Simulation summary

When Pt<sub>8</sub>Ge<sub>3</sub>Si<sub>5</sub> in Pm, No. 6 (+3% shear, axes [010] and [100]) is calculated with DFT-LDA, the ⟨d<sub>NN</sub>⟩ is 2.415 angstrom, the smallest first-neighbour distance of germanium is 2.473 angstrom and the longest Ge–X distance (X = first-shell neighbor) is 2.942 angstrom.
We ran DFT (PBEsol) on a sheet of MoSSe (-0.75% uniaxial strain in its plane, at right angles to a shortest lattice vector) and found that its ⟨d<sub>NN</sub>⟩ is 2.429 angstrom, its vertical distance between the top and bottom atoms is 3.231 angstrom, its smallest first-neighbour distance of molybdenum is 2.391 angstrom, its longest Mo–X distance (X = first-shell neighbor) is 2.511 angstrom and its in-plane lateral strain is 0.169 %.
When CaGa<sub>4</sub> in I4/mmm, No. 139 (same cell size and shape as NaGa<sub>4</sub>) is calculated with DFT (PBE), the ⟨d<sub>NN</sub>⟩ is 2.749 angstrom and the mean distance between the calcium site and the 16 closest atoms is 3.429 angstrom.
When Sr<sub>2</sub>TiNbO<sub>6</sub> in P4/mmm, No. 123 (same cell size and shape as Sr<sub>2</sub>ZrNbO<sub>6</sub>) is calculated with DFT (PBE), the ⟨d<sub>NN</sub>⟩ is 2.208 angstrom and the mean distance between the titanium site and the 6 closest atoms is 2.061 angstrom.
When Ge<sub>3</sub>Si<sub>5</sub>C<sub>4</sub> in Pm, No. 6 (+1.6% biaxial strain parallel to (100), zero out-of-plane strain) is calculated with r2SCAN meta-GGA, the ⟨d<sub>NN</sub>⟩ is 1.953 angstrom, the smallest first-neighbour distance of silicon is 1.851 angstrom and the longest Si–X distance (X = first-shell neighbor) is 2.495 angstrom.
When HfGe<sub>2</sub>Si<sub>3</sub>N<sub>8</sub> in C2, No. 5 (-3% biaxial strain parallel to (001), zero out-of-plane strain) is calculated with r2SCAN meta-GGA, the ⟨d<sub>NN</sub>⟩ is 1.742 angstrom, the smallest first-neighbour distance of silicon is 1.682 angstrom and the longest Si–X distance (X = first-shell neighbor) is 1.788 angstrom.
When BaPbHf<sub>2</sub>O<sub>6</sub> in Amm2, No. 38 is calculated with DFT (PBE) (remark: doubtful), the ⟨d<sub>NN</sub>⟩ is 2.189 angstrom, the length of lattice vector a is 8.387 angstrom, the length of lattice vector b is 5.921 angstrom, the lattice constant c is 5.982 angstrom and the mean distance between the hafnium site and the 6 closest atoms is 2.105 angstrom.
When FeNbS<sub>4</sub> in P-6m2, No. 187 (+4.5% biaxial strain parallel to (0001), zero out-of-plane strain) is calculated with rev-vdW-DF2, the ⟨d<sub>NN</sub>⟩ is 2.412 angstrom, the smallest first-neighbour distance of sulfur is 2.329 angstrom and the longest S–X distance (X = first-shell neighbor) is 2.494 angstrom.
We ran DFT (PBEsol) on TiTaCo<sub>6</sub> in P4/mmm, No. 123 (+3% [100] uniaxial strain, lateral dimensions fixed) and found that its ⟨d<sub>NN</sub>⟩ is 2.510 angstrom, its smallest first-neighbour distance of tantalum is 2.540 angstrom and its longest Ta–X distance (X = first-shell neighbor) is 2.576 angstrom.
When RhIrO<sub>4</sub> in Cmmm, No. 65 (+3.38% shear, axes [100] and [001]) is calculated with r2SCAN meta-GGA, the ⟨d<sub>NN</sub>⟩ is 1.957 angstrom, the smallest first-neighbour distance of oxygen is 1.939 angstrom and the longest O–X distance (X = first-shell neighbor) is 2.009 angstrom.
We ran DFT (PBEsol) on MnCdC<sub>2</sub>O<sub>6</sub> in R-3, No. 148 (same cell size and shape as MnFeC<sub>2</sub>O<sub>6</sub>) and found that its ⟨d<sub>NN</sub>⟩ is 1.453 angstrom and its mean distance between the cadmium site and the 6 closest atoms is 2.217 angstrom.
When RuCu<sub>2</sub> in Fm-3m, No. 225 (same cell size and shape as CoCu<sub>2</sub>) is calculated with DFT (PBE), the ⟨d<sub>NN</sub>⟩ is 2.396 angstrom and the mean distance between the ruthenium site and the 8 closest atoms is 2.396 angstrom.
We ran DFT (PBEsol) on Al4GaInP6 in C222, No. 21 (+1.5% uniaxial strain along [010], other dimensions held) and found that its ⟨d<sub>NN</sub>⟩ is 2.391 angstrom, its smallest first-neighbour distance of indium is 2.525 angstrom and its longest In–X distance (X = first-shell neighbor) is 2.525 angstrom.
We ran r2SCAN meta-GGA on a sheet of HfPtS2Se2 and found that its ⟨d<sub>NN</sub>⟩ is 2.466 angstrom, its vertical distance between the top and bottom atoms is 3.126 angstrom, its length of lattice vector a is 3.656 angstrom, its length of lattice vector b is 6.089 angstrom and its mean distance between the hafnium site and the 6 closest atoms is 2.603 angstrom.
We ran DFT (PBEsol) on IrNi<sub>7</sub>Si<sub>8</sub> in Cm, No. 8 (+3% biaxial strain parallel to (001), zero out-of-plane strain) and found that its ⟨d<sub>NN</sub>⟩ is 2.319 angstrom, its smallest first-neighbour distance of iridium is 2.371 angstrom and its longest Ir–X distance (X = first-shell neighbor) is 2.795 angstrom.
We ran DFT (PBE) on AgInO2 in R-3m (on the lattice of NaInO2) and found that its ⟨d<sub>NN</sub>⟩ is 2.283 angstrom and its mean distance between the silver site and the 6 closest atoms is 2.518 angstrom.
When PtTe in R-3m, No. 166 (+2% biaxial strain parallel to (0001), zero out-of-plane strain) is calculated with PBE+D3(BJ), the ⟨d<sub>NN</sub>⟩ is 2.624 angstrom, the smallest first-neighbour distance of tellurium is 2.624 angstrom and the longest Te–X distance (X = first-shell neighbor) is 2.624 angstrom.
When Mn<sub>3</sub>Fe<sub>3</sub>Sn<sub>2</sub> in P-6m2, No. 187 (+3% biaxial strain parallel to (0001), zero out-of-plane strain) is calculated with DFT (PBE) (remark: doubtful: the cell may not be fully relaxed), the ⟨d<sub>NN</sub>⟩ is 2.593 angstrom, the smallest first-neighbour distance of tin is 2.746 angstrom and the longest Sn–X distance (X = first-shell neighbor) is 2.829 angstrom.
When SrTaO<sub>3</sub> in Pm-3m, No. 221 (same cell size and shape as BaTaO<sub>3</sub>) is calculated with DFT (PBE), the ⟨d<sub>NN</sub>⟩ is 2.233 angstrom and the mean distance between the strontium site and the 12 closest atoms is 2.916 angstrom.
When ZrNiSi4 in R-3m (on the lattice of TiNiSi4) is calculated with DFT (PBEsol), the ⟨d<sub>NN</sub>⟩ is 2.307 angstrom and the mean distance between the zirconium site and the 8 closest atoms is 2.676 angstrom.
We ran DFT (PBEsol) on TaV<sub>2</sub>NbSi<sub>4</sub> in Pmmm, No. 47 (same cell size and shape as TaZr<sub>2</sub>NbSi<sub>4</sub>) and found that its ⟨d<sub>NN</sub>⟩ is 2.653 angstrom and its mean distance between the vanadium site and the 12 closest atoms is 2.882 angstrom.
We ran DFT (PBE) on RuZrMo<sub>4</sub>N<sub>6</sub> in P3m1, No. 156 (same cell size and shape as HfZrMo<sub>4</sub>N<sub>6</sub>) and found that its ⟨d<sub>NN</sub>⟩ is 2.166 angstrom and its mean distance between the ruthenium site and the 6 closest atoms is 2.204 angstrom.
We ran DFT (PBEsol) on CdIn<sub>2</sub>Se<sub>4</sub> in P-42m, No. 111 (+2.25% shear, axes [110] and [001]) and found that its ⟨d<sub>NN</sub>⟩ is 2.610 angstrom, its smallest first-neighbour distance of cadmium is 2.635 angstrom and its longest Cd–X distance (X = first-shell neighbor) is 2.645 angstrom.
We ran DFT (PBEsol) on Hf<sub>3</sub>SnO<sub>8</sub> in Immm, No. 71 (same cell size and shape as Hf<sub>3</sub>TiO<sub>8</sub>) and found that its ⟨d<sub>NN</sub>⟩ is 2.043 angstrom and its mean distance between the tin site and the 6 closest atoms is 2.046 angstrom.
When SnGeInSb<sub>3</sub>Te<sub>8</sub> in Pm, No. 6 (same cell size and shape as SnGeBiSb<sub>3</sub>Te<sub>8</sub>) is calculated with r2SCAN meta-GGA, the ⟨d<sub>NN</sub>⟩ is 2.959 angstrom and the mean distance between the indium site and the 6 closest atoms is 3.083 angstrom.
When TaW3S8 in Pmm2 (+2% biaxial strain in the (010) plane, other dimensions held) is calculated with r²SCAN+D3(BJ), the ⟨d<sub>NN</sub>⟩ is 2.427 angstrom, the smallest first-neighbour distance of tungsten is 2.418 angstrom and the longest W–X distance (X = first-shell neighbor) is 2.430 angstrom.
We ran DFT (PBEsol) on MgNi<sub>2</sub>In in Fm-3m, No. 225 (same cell size and shape as MgAg<sub>2</sub>In) and found that its ⟨d<sub>NN</sub>⟩ is 2.874 angstrom and its mean distance between the nickel site and the 8 closest atoms is 2.874 angstrom.
We ran DFT (PBEsol) on FeZn<sub>13</sub> in C2/m, No. 12 (+4.5% shear, axes [100] and [010]) and found that its ⟨d<sub>NN</sub>⟩ is 2.525 angstrom, its smallest first-neighbour distance of iron is 2.502 angstrom and its longest Fe–X distance (X = first-shell neighbor) is 2.590 angstrom.
When TiN in Fm-3m, No. 225 (same cell size and shape as HfN) is calculated with DFT-LDA, the ⟨d<sub>NN</sub>⟩ is 2.233 angstrom and the mean distance between the titanium site and the 6 closest atoms is 2.233 angstrom.
When Y2Bi2Se3Te3 in Cm (-4.5% biaxial strain in the (100) plane, other dimensions held) is calculated with r²SCAN+D3(BJ), the ⟨d<sub>NN</sub>⟩ is 2.876 angstrom, the smallest first-neighbour distance of tellurium is 2.940 angstrom and the longest Te–X distance (X = first-shell neighbor) is 3.209 angstrom.
When InGaSeTe in Fmmm (+3.6% uniaxial strain along [100], other dimensions held) is calculated with DFT (PBE), the ⟨d<sub>NN</sub>⟩ is 2.775 angstrom, the smallest first-neighbour distance of gallium is 2.480 angstrom and the longest Ga–X distance (X = first-shell neighbor) is 2.701 angstrom.
When HfZrO<sub>4</sub> in Pmmn, No. 59 (+1.6% [100] uniaxial strain, lateral dimensions fixed) is calculated with DFT (PBEsol), the ⟨d<sub>NN</sub>⟩ is 2.071 angstrom, the smallest first-neighbour distance of zirconium is 2.071 angstrom and the longest Zr–X distance (X = first-shell neighbor) is 2.087 angstrom.